{"formula": "LaTa4O12", "sg": "Im-3m, no. 229", "xc": "r²SCAN", "volume per atom [Å3/atom]": 14}
{"formula": "La3BO3N2", "sg": "Pnma, no. 62", "xc": "GW (G0W0 from r2SCAN)", "calculated bandgap energy [eV]": 2.4}
{"formula": "Rh4Zn3Ga", "sg": "P4/mmm", "xc": "r²SCAN", "interband contribution to ε2 at 3 eV": 12, "interband contribution to ε2 at 5 eV": 3.9}
{"formula": "InSiTe3", "sg": "C2/m, no. 12", "xc": "r2SCAN+rVV10", "Te 5p PDOS per atom integrated over occupied states": 4.2, "barycentre of the filled part of the Te 5p band referenced to the valence band edge Ev [eV]": -2.20}
{"formula": "VPdAu", "sg": "I4mm, no. 107", "xc": "r²SCAN", "R at λ = 450 nm [%]": 60, "R at λ = 550 nm [%]": 52, "R at λ = 633 nm [%]": 54, "R at λ = 650 nm [%]": 55}
{"formula": "Sc5Ga2Si", "sg": "I4/mcm, no. 140", "xc": "r²SCAN", "Si 3p PDOS per atom integrated over occupied states": 3.5, "EF-referenced center of mass of the occupied Si 3p partial DOS [eV]": -2.45}
{"formula": "Li2CaSiS4", "sg": "I-42m", "xc": "r²SCAN", "absolute value of the nuclear quadrupole coupling constant of sulfur [MHz]": 17.2, "highest ν_NQR(S) [MHz]": 8.78}
{"formula": "Ca2YMg5", "sg": "I4/mmm, no. 139", "xc": "r²SCAN", "real permittivity ε′ at 633 nm": -10, "optical dielectric constant (imaginary part, 633 nm)": 15}
{"formula": "V4Mn3Rh", "sg": "P4/mmm, no. 123", "xc": "r²SCAN", "minimum vanadium–manganese bond distance d_min [Å]": 2.59, "minimum vanadium–rhodium bond distance d_min [Å]": 2.61}
{"formula": "Rh6ZnGa5", "sg": "Cmmm", "xc": "r²SCAN", "Rh 4d PDOS per atom integrated over occupied states": 8.5, "EF-referenced center of mass of the occupied Rh 4d partial DOS [eV]": -3.06, "Zn 3d PDOS per atom integrated over occupied states": 10, "EF-referenced center of mass of the occupied Zn 3d partial DOS [eV]": -7.61, "Ga 4s PDOS per atom integrated over occupied states": 1.0, "EF-referenced center of mass of the occupied Ga 4s partial DOS [eV]": -8.16}
{"formula": "barium diselenide", "sg": "I4/mmm, no. 139", "xc": "r2SCAN+rVV10", "electron density-of-states effective mass [m0]": 1.5, "electron effective density of states (Nc) at 300 K [cm⁻³]": 4.4e+19, "energy distance from the lowest conduction band to the next [eV]": 0.27, "hole mass [m0]": 0.91, "m*_DOS,h [m0]": 3.1, "effective density of states for holes at T = 300 K [cm⁻³]": 1.4e+20}
{"formula": "Rb2PaPo3", "sg": "C2/m", "xc": "r2SCAN+rVV10 shifted to the HSE06 gap", "refractive index n (λ → ∞)": 2.32, "high-frequency dielectric constant": 5.37, "refractive index at a wavelength of 589 nm": 2.47, "long-wavelength Δn": 0.108, "589 nm birefringence": 0.154, "direct absorption onset at α = 1 μm⁻¹ [eV]": 2.96}